We ran r2SCAN on orthorhombic Mg₆IrAg₅ (Immm) and found that its volume is 17.4 Å³/atom.
When Pb2CdO2Cl2 (C2/m) is calculated with HSE06, the calculated least direct gap is 3.50 eV, the calculated band gap with spin-orbit coupling is 3.20 eV and the calculated least direct gap with spin-orbit coupling is 3.37 eV.
We ran r2SCAN on orthorhombic MnSnSb (Fmmm) and found that its log moment slope with log volume is 0.68 and its hydrostatic bulk modulus is 58.8 GPa.
We ran r2SCAN+rVV10 on monoclinic K₃TlU₂Se₆ (C2/m) and found that its electron density of states mass is 9.5 m_e, its effective density of conduction states at 300 K is 7.4e+20 per cm³, its distance to the next conduction band of its spin is 0.05 eV, its distance to the conduction bottom of the other spin is 0.96 eV, its hole mass is 4.1 m_e and its hole density of states mass is 4.3 m_e.
When GeSb2Te4 (Pbam) is calculated with r2SCAN+rVV10, the energy of formation is -0.03 eV/atom. In the lab, GeSb2Te4 (layered tetradymite-like, R-3m) shows a formation enthalpy of -79.14 kJ/mol (298 K, silver-saturated, extrapolated from 455-505 K, EMF of galvanic cells).
When MgIBr (P21/m) is calculated with HSE06, the calculated band gap is 4.59 eV.
When KMnBr5 (P-1) is calculated with r2SCAN+U+rVV10, the energy of formation is -1.06 eV/atom.
When trigonal NaTlSnF₆ (P312) is calculated with r2SCAN, the mean Bader basin volume (Na) is 8.3 Å³, the mean Bader basin volume (Tl) is 32.5 Å³, the mean Bader basin volume (Sn) is 9.4 Å³ and the mean Bader basin volume (F) is 17.8 Å³.
When orthorhombic ScCoZn₂ (Cmcm) is calculated with r2SCAN, the elastic constant (C44) is 52.6 GPa, the elastic constant (C55) is 95.0 GPa and the elastic constant (C66) is 39.7 GPa.
When CsAgHgCl4 (P21/m) is calculated with r2SCAN+rVV10, the mean Bader charge (Cs) is 0.88 e, the mean Bader charge (Ag) is 0.60 e, the mean Bader charge (Hg) is 0.85 e and the mean Bader charge (Cl) is -0.58 e.
When Rb2NaMg2H7 (I4/mmm) is calculated with HSE06, the calculated least direct gap is 4.36 eV and the calculated band gap with spin-orbit coupling is 4.22 eV.
When tetragonal EuRhSiN (P4/nmm) is calculated with r2SCAN, the net moment is 0.00 μB/atom.
We ran r2SCAN on tetragonal NiRh₄Al₅ (P4/mmm) and found that its permittivity at 633 nm (ε1) is -1.1 and its permittivity at 633 nm (ε2) is 13.
We ran r2SCAN+rVV10 on cubic La₃ScO (Pm3̄m) and found that its electrons per atom (filled shells, O 2p) is 4.7 and its band centre from the Fermi level (filled shells, O 2p) is -4.91 eV.
We ran r2SCAN on monoclinic NaBi(CO₃)₂ (C2/c) and found that its volume is 12.4 Å³/atom.
We ran r2SCAN shifted to the HSE06 gap on monoclinic LiSr₂Co₂N₃ (C2/c) and found that its refractive index at 589 nm (at 41° from c) is 2.92, its refractive index at 589 nm (along b) is 3.66 and its refractive index at 589 nm (at 38° from a) is 4.34.